We ran HSE on a nanosheet of trigonal SSeSn (P3m1, #156) (thickness of 2 layers) (remark: doubtful) and found that its electron affinity is 5.38 eV.
We ran GGA-PBEsol on a neutral Se vacancy (site 2 of 3) in a sheet of Sb4SSe5 (20-atom cell) and found that its electron affinity is 4.62 eV.
When a sheet of MoS2 is calculated with AM05, the electron affinity is 4.23 eV.
Measurements on O5V2 (Pmmn) find an electron affinity of 6.46 eV. We ran HSE on the (010) face of α-O5V2 (Pmmn, #59) (5.8 Å thick film) and found that its electron affinity is 4.73 eV.
When the (0001) face of β-N4Sn3 (6.9 Å thick film) is calculated with GGA-PBE, the electron affinity is 5.08 eV.
In the lab, MgO (Fm-3m) shows an electron affinity of 1 eV. We ran SCAN on the (001) face of rock salt MgO (10.6 Å thick film) and found that its electron affinity is 1.20 eV.
When a nanosheet of monoclinic Ge5S3Se5Sn3 (Pm, #6) (thickness of 2 layers) is calculated with rev-vdW-DF2 (remark: doubtful), the electron affinity is 4.19 eV.
We ran GGA-PBE on the (100) face of tetragonal HLaS (P4/nmm, #129) (12.2 Å thick film) and found that its electron affinity is 3.03 eV.
We ran optB88-vdW on a nanosheet of hexagonal Ga2SeTe (P6_3mc, #186) (thickness of 2 layers) (remark: doubtful) and found that its electron affinity is 4.16 eV.
We ran HSE on a neutral Zn vacancy (3-fold site) in a sheet of Zn2PI (36-atom cell) (remark: doubtful) and found that its electron affinity is 3.88 eV.
When a nanosheet of monoclinic PtS4Sn (C2/m, #12) (thickness of 3 layers) is calculated with DFT-LDA, the electron affinity is 5.40 eV.
We ran GGA-PBE on the (100) face of tetragonal GaNO4 (I-4, #82) (9.1 Å thick film) and found that its electron affinity is 4.27 eV.
We ran GGA-PBE on the (11-20) face of trigonal AsK2SbSn2 (P3m1, #156) (8.7 Å thick film) and found that its electron affinity is 1.87 eV.
We ran GGA-PBEsol on the (11-20) face of rhombohedral AuCuLi4Sb2 (R3m, #160) (4.5 Å thick film) and found that its electron affinity is 2.98 eV.
We ran HSE on the (11-20) surface of HgZnSe2 (P3m1) (6.2 Å film) and found that its electron affinity is 3.92 eV.
When the (11-20) face of trigonal MnSb2Si (P3m1, #156) (4.0 Å thick film) is calculated with DFT-LDA, the electron affinity is 4.78 eV.